{"formula": "LiIrIn2", "sg": "Fm-3m", "xc": "r²SCAN", "calculated Eg [eV]": 0.00}
{"formula": "wurtzite GaN", "sg": "P63mc", "lab value": "band gap 3.4 eV (wurtzite, at Γ)", "xc": "HSE06", "calculated Eg [eV]": 3.16}
{"formula": "Sr2AgO2Br", "sg": "R-3m, #166", "xc": "HSE06", "calculated Eg [eV]": 4.25}
{"formula": "HfZrOs2", "sg": "Fm-3m", "xc": "r²SCAN", "calculated Eg [eV]": 0.00}
{"formula": "monoclinic Ga2O3", "lab value": "band gap 4.87 eV (single crystal)", "xc": "HSE06", "calculated Eg [eV]": 4.18}
{"formula": "NbSi31", "sg": "I-43m", "xc": "HSE06", "calculated Eg [eV]": 0.00}
{"formula": "SrAlGeH", "sg": "P3m1, #156", "xc": "r2SCAN+rVV10", "calculated Eg [eV]": 0.99}
{"formula": "Zn16S15Br", "sg": "I-43m, #217", "xc": "r²SCAN", "calculated Eg [eV]": 0.00}
{"formula": "LiRhAl2", "sg": "Fm-3m", "xc": "r2SCAN+rVV10", "calculated Eg [eV]": 0.00}
{"formula": "LuGaCl", "sg": "P-3m1, #164", "xc": "r2SCAN+rVV10", "calculated Eg [eV]": 0.00}
{"formula": "Sr2CuO2Br", "sg": "R-3m, #166", "xc": "r²SCAN", "calculated Eg [eV]": 2.85}
{"formula": "Zn16SbS15", "sg": "I-43m", "xc": "r²SCAN", "calculated Eg [eV]": 0.00}
{"formula": "Ga27As26S", "sg": "F-43m, #216", "xc": "r²SCAN", "calculated Eg [eV]": 0.00}
{"formula": "BiGa15N16", "sg": "P3m1, #156", "xc": "HSE06 with spin-orbit coupling", "calculated Eg [eV]": 1.39}
{"formula": "Ga27SbAs26", "sg": "F-43m, #216", "xc": "r²SCAN", "calculated Eg [eV]": 0.86}
{"formula": "YGeBr", "sg": "P-3m1, #164", "xc": "r2SCAN+D4", "calculated Eg [eV]": 0.00}
{"formula": "Ga27BiAs26", "sg": "F-43m, #216", "xc": "HSE06", "calculated Eg [eV]": 1.15}
{"formula": "ordered Ga0.9375Al0.0625N", "sg": "P3m1, #156", "xc": "r2SCANh", "calculated Eg [eV]": 3.26}